DFT results

| Crystal | Theory | Remark | Δ_rH(298 K) [kJ/mol] |
|---|---|---|---|
| the gas-phase reaction CH3C(CH3)O → CH3C(CH2)O + H | ωB97M-V//PBE0-D3(BJ) | not checked against measurements | 401.4 |